Simulation summary

Formula	Space group	Case	Method	Remark	Substitution energy E_sub [eV]
ZrSnSe4	I-4	Nb substituting for Sn, 1 in 5	PET-OMat-S (machine-learned potential)	-	-0.6
ZnBi2O4	C2/m	Ge substituting for Bi, 1 in 8	r2SCAN meta-GGA	-	0.4
Mg2Si	Pnma	As substituting for Si, 1 in 16	vdW-DF2	doubtful: it includes the strain energy of another functional's geometry	-1.3
Hf3RhCu2Al3	P31m	Fe substituting for Rh, 1 in 6	DFT (PBEsol)	-	1.5
Zr5Te6	P-3m1	S substituting for Te (site 3 of 3), 1 in 18	r2SCAN+SOC	doubtful: it includes the strain energy of another functional's geometry	-0.9
wurtzite GaAs	P63mc	Te substituting for Ga, 1 in 18	HSE06 hybrid DFT	doubtful: it includes the strain energy of another functional's geometry	3.7
orthorhombic Sn5Ga3Ba2	C222, no. 21	Al replacing Sn (Al_Sn) (site 1 of 4), 1 in every 15 substituted	PET-MAD-S 1.6 (machine-learned potential)	-	0.1
D019 SnTi3	P6_3/mmc, no. 194	Ir replacing Sn (Ir_Sn), 1 in every 6 substituted	HSE06 hybrid DFT	-	-0.1
Zr2Si	I4/mcm	Pd substituting for Si, 1 in 8	r2SCAN meta-GGA	-	1.5
tetragonal Nb5Ba2O9	P4/mmm, no. 123	La replacing Ba (La_Ba), 1 in every 4 substituted	SOGGA	-	0.5
4Hb-TaS2	P6_3/mmc, no. 194	Na replacing Ta (Na_Ta) (site 2 of 2), 1 in every 12 substituted	PET-OMat-S (machine-learned potential)	doubtful: it includes the strain energy of another functional's geometry	3.2
CoAu2CuSn4	P2/m	Pt substituting for Cu, 1 in 4	r2SCAN meta-GGA	-	-1.2
fluorite-type NiSi2	-	Pt replacing Si (Pt_Si), 1 in every 32 substituted	OFR2	doubtful: it includes the strain energy of another functional's geometry	-1.3
hexagonal Nb5BSi3	P6_3/mcm, no. 193	Ga replacing B (Ga_B), 1 in every 4 substituted	PET-MAD-S 1.6 (machine-learned potential)	-	1.8
Sn7Ge4Si3	Cm	As substituting for Ge (next to 3 Ge and 1 Sn), 1 in 12	r2SCAN+D3(BJ)-ATM	-	0.3
rhombohedral Cd5MgS6	R3, no. 146	Cu replacing Cd (Cu_Cd) (site 3 of 3), 1 in every 20 substituted	PBEsol+D3(BJ)	doubtful: it includes the strain energy of another functional's geometry	1.9
monoclinic ordered Hf0.5Ti0.5Te2	P2/m, no. 10	In replacing Hf (In_Hf), 1 in every 4 substituted	MACE-MPA-0 (machine-learned potential)	doubtful: it includes the strain energy of another functional's geometry	2.5
Ti3Pd5	P4/mmm	Nb substituting for Pd (next to 9 Pd and 5 Ti), 1 in 20	HSE06 hybrid DFT	-	2.5
wurtz-kesterite SnZnLi2Se4	-	S replacing Se (S_Se) (site 2 of 4), 1 in every 16 substituted	DFT (PBEsol)	-	-0.2
hexagonal Zn3La4Si5	P-6m2, no. 187	Al replacing Zn (Al_Zn) (site 2 of 2), 1 in every 9 substituted	PET-OMat-S (machine-learned potential)	-	0.0
tetragonal TiBe12	I4/mmm, no. 139	Sc replacing Ti (Sc_Ti), 1 in every 4 substituted	r2SCAN meta-GGA	-	0.4
orthorhombic Sn2TlBr5	Fmmm, no. 69	Ge replacing Sn (Ge_Sn), 1 in every 8 substituted	HSE06 hybrid DFT	doubtful: it includes the strain energy of another functional's geometry	0.7
TaMoS3Se	P3m1	Sb substituting for Se (next to 3 Ta), 1 in 6	HSE06+D3(BJ)	doubtful: it includes the strain energy of another functional's geometry	1.9
ScTiAl6	P4/mmm	Cd substituting for Al (next to 8 Al, 2 Sc and 2 Ti), 1 in 24	DFT-LDA	doubtful: it includes the strain energy of another functional's geometry	0.3
Sc2Ni2O7	Fd-3m	Pd substituting for Ni, 1 in 8	N12	doubtful: it includes the strain energy of another functional's geometry	0.9
Ca5Zn2Al	Fmmm	Hg substituting for Zn, 1 in 8	SevenNet-l3i5 (machine-learned potential)	-	-0.7
T′-CuLa2O4	-	K replacing La (K_La), 1 in every 10 substituted	HSE06 hybrid DFT	doubtful: it includes the strain energy of another functional's geometry	10.0
trigonal ZnLi2Si	P-3m1, no. 164	Ga replacing Zn (Ga_Zn), 1 in every 18 substituted	optB86b-vdW	doubtful: it includes the strain energy of another functional's geometry	0.2
monoclinic ordered In0.125Al0.875N	Pm, no. 6	O replacing N (O_N) (site 2 of 8), 1 in every 16 substituted	r2SCAN meta-GGA	-	-0.1
monoclinic ordered Sn0.25Ge0.75Se2	C2, no. 5	P replacing Se (P_Se) (site 4 of 4), 1 in every 24 substituted	r2SCAN meta-GGA	-	1.6
pyrochlore Pt2Bi2O7	-	As replacing Bi (As_Bi), 1 in every 8 substituted	optPBE-vdW	doubtful: it includes the strain energy of another functional's geometry	1.0
RhPtGe	F-43m	Ni substituting for Rh, 1 in 8	r2SCAN-L	doubtful: it includes the strain energy of another functional's geometry	0.5